monoclinic ZrO2 (space group P21/c), interstitial H next to interstitial O, charge 0, spin 1/2, about C1 symmetry, nucleus: H with 1 O at 0.97 Å and 1 Zr at 2.54 Å, part of the defect, 2.31 Å from the atom with the most spin by HSE06 (remark: this charge is never the stable one) => principal ¹H hyperfine value (smallest in size) 9.32 MHz, principal ¹H hyperfine value (middle in size) -21.9 MHz, principal ¹H hyperfine value (largest in size) -41.4 MHz
low quartz (SiO₂), nearest-neighbor Hᵢ–P_{Si} pair, charge -1, spin 1/2, about C1 symmetry, nucleus: H with 1 P at 1.44 Å, part of the defect, 1.44 Å from the atom with the most spin by HSE06 (remark: this charge is never the stable one) => principal ¹H hyperfine value (smallest in size) 172 MHz, principal ¹H hyperfine value (middle in size) 173 MHz, principal ¹H hyperfine value (largest in size) 187 MHz
monoclinic HfO₂ (space group P2₁/c, #14), nearest-neighbor Nᵢ–Hᵢ pair, charge -1, spin 1/2, about C1 symmetry, nucleus: H with 1 N at 1.01 Å and 2 Hf at 2.45 to 2.51 Å, part of the defect, 1.01 Å from the atom with the most spin by HSE06 (remark: this charge is never the stable one) => principal ¹H hyperfine value (smallest in size) 5.36 MHz, principal ¹H hyperfine value (middle in size) -41.9 MHz, principal ¹H hyperfine value (largest in size) -73.9 MHz